Computed values

At the GFN1-xTB (tight binding) level, In2Ga3As5 (Cm) shows a volume per atom of 24.6 Å3/atom.

At the DFT-LDA level, InAl2As3 (Imm2) shows a volume per atom of 23.9 Å3/atom.